Ce16Cu2Zr3O40 [P-4] by DFT (r2SCAN) → total magnetic moment per atom 0.00 μB per atom